According to r²SCAN + a Boltzmann size-effect model, B2 ruthenium monosilicide (monocrystalline with (001) top facet, current flow in the plane of that facet and normal to [100], zero surface specularity) (remark: not checked against measurements; its bulk resistivity comes from a calculation that missed its lab check) has a square-wire resistivity at 295 K (5 nm wide) of 35.8 μΩ cm, a square-wire resistivity at 295 K (10 nm wide) of 20.3 μΩ cm and a square-wire resistivity at 295 K (20 nm wide) of 12.3 μΩ cm. According to r²SCAN + a Boltzmann size-effect model, hexagonal molybdenum phosphide (monocrystalline with (10-11) top facet, current flow in the plane of that facet and normal to [-12-10], zero surface specularity) (remark: not checked against measurements; its bulk resistivity comes from a calculation that missed its lab check) has a square-wire resistivity at 295 K (5 nm wide) of 32.5 μΩ cm, a square-wire resistivity at 295 K (10 nm wide) of 21.2 μΩ cm and a square-wire resistivity at 295 K (20 nm wide) of 15.5 μΩ cm. According to RPBE + a Boltzmann size-effect model, D022 Pd3Ta (monocrystalline, zero surface specularity, mean over crystallographic orientations) (remark: not checked against measurements; its bulk resistivity comes from a calculation that missed its lab check) has a square-wire resistivity at 295 K (5 nm wide) of 42.6 μΩ cm, a square-wire resistivity at 295 K (10 nm wide) of 26.8 μΩ cm, a square-wire resistivity at 295 K (20 nm wide) of 18.7 μΩ cm and a square-wire resistivity at 295 K (50 nm wide) of 13.9 μΩ cm. At the PBEsol + a Boltzmann size-effect model level, B19 MoRh (space group Pmma) ((111) top surface, current in that plane and perpendicular to [1-10], single crystal with fully diffuse surfaces) (remark: not checked against measurements; its bulk resistivity comes from a calculation that missed its lab check; the lattice has imaginary phonons at 295 K in one or more functionals) shows a square-wire resistivity at 295 K (5 nm wide) of 24.5 μΩ cm, a square-wire resistivity at 295 K (10 nm wide) of 17.6 μΩ cm and a square-wire resistivity at 295 K (20 nm wide) of 14.1 μΩ cm. At the r²SCAN + a Boltzmann size-effect model level, NiAs-type IrSn ((11-20) single crystal, transport along [0001], fully diffuse surface scattering (p = 0)) (remark: not checked against measurements; its bulk resistivity comes from a calculation that missed its lab check) shows a square-wire resistivity at 295 K (5 nm wide) of 54.2 μΩ cm, a square-wire resistivity at 295 K (10 nm wide) of 35.5 μΩ cm and a square-wire resistivity at 295 K (20 nm wide) of 25.6 μΩ cm. At the r²SCAN + a Boltzmann size-effect model level, B19 IrW ((010) single crystal, transport along [100], fully diffuse surface scattering (p = 0)) (remark: not checked against measurements; its bulk resistivity comes from a calculation that missed its lab check) shows a square-wire resistivity at 295 K (5 nm wide) of 23.7 μΩ cm, a square-wire resistivity at 295 K (10 nm wide) of 18.1 μΩ cm and a square-wire resistivity at 295 K (20 nm wide) of 14.9 μΩ cm. At the r²SCAN + a Boltzmann size-effect model level, AuInLi2 (space group F-43m, #216) (monocrystalline with (001) top facet, current flow in the plane of that facet and normal to [110], zero surface specularity) (remark: not checked against measurements; its bulk resistivity comes from a calculation that missed its lab check) shows a square-wire resistivity at 295 K (5 nm wide) of 28.8 μΩ cm, a square-wire resistivity at 295 K (10 nm wide) of 18.5 μΩ cm and a square-wire resistivity at 295 K (20 nm wide) of 13.4 μΩ cm. According to r²SCAN + a Boltzmann size-effect model, copper disulfide (space group Pnnm, #58) (monocrystalline with (010) top facet, current flow in the plane of that facet and normal to [001], zero surface specularity) (remark: not checked against measurements; its bulk resistivity comes from a calculation that missed its lab check) has a square-wire resistivity at 295 K (5 nm wide) of 33.7 μΩ cm, a square-wire resistivity at 295 K (10 nm wide) of 25.1 μΩ cm and a square-wire resistivity at 295 K (20 nm wide) of 20.8 μΩ cm.